Computed values

When a surface O atom (bonded to H and Ga, and to Ru of the adsorbate; donating an H bond to O; 0.4 Å below the adsorbate-free surface's top heavy atom) beside intact adsorbed RuO4 on amorphous InGaZnO4 with 6.9 OH per nm² (coverage 0.86 per nm²) is calculated with r2SCAN on r2SCAN+rVV10 geometries (remark: one small patch, and a learned potential made the glass; the surface is metastable, as it has a lower form; less sure, as electrons probably drifted into a level that the hole pulls down), the q_Bader(O) with the core hole (hole charge included) is -0.81 e.
When an O atom (neighbours Ga at 1.91 Å (which has 5 O), Zn at 2.08 Å (4 O), Zn at 2.09 Å (4 O), In at 2.21 Å (6 O); 2.25 Å from the defect) at an O vacancy (charge +2; the missing O was bonded to 1 In, 1 Ga and 2 Zn; nearest metals Zn at 1.7 Å, In at 2.3 Å, Ga at 2.5 Å, Zn at 3.1 Å and Zn at 3.3 Å) in amorphous In-Ga-Zn oxide (In:Ga:Zn = 1:1:2) is calculated with r2SCAN with half a core hole (remark: such values missed their lab check; a learned potential made the glass; includes a lasting rearrangement of the glass), the ΔE_onset (O K-edge XAS, relative to the same atom without the defect) is 0.12 eV and the O K-edge XAS centroid shift vs. the same atom in the defect-free structure is -0.25 eV.
We ran harmonic transition-state theory on rev-vdW-DF2 on the reaction Ru(C6H6)(chd)* → Ru(cyclo[CCHCHCHCHCH])(chd)* + H* on Ru(0001) precovered with 7.5 H per nm² (1.59 nm² cell, chd: 1,3-cyclohexadiene) (remark: this method missed its lab check on clean surfaces' barriers; may be too fast, as any rise to the separated fragments isn't counted) and found that its lg(k_fwd/s⁻¹) at 200 °C is 5.6, its lg(k_fwd/s⁻¹) at 300 °C is 7.0 and its lg(k_fwd/s⁻¹) at 400 °C is 7.9.
We ran harmonic transition-state theory on optB88-vdW//rev-vdW-DF2 on H atom transfer from adsorbed C2H5 to the Al-terminated θ-CuAl2(001) surface, leaving C2H4* (remark: the same calculation in rev-vdW-DF2 missed its lab check on barriers) and found that its lg(k_fwd/s⁻¹) at 200 °C is 0.6, its lg(k_fwd/s⁻¹) at 300 °C is 2.8, its lg(k_fwd/s⁻¹) at 400 °C is 4.3 and its log10 kb (s⁻¹ per site, unit coverages) at 300 °C is 4.0.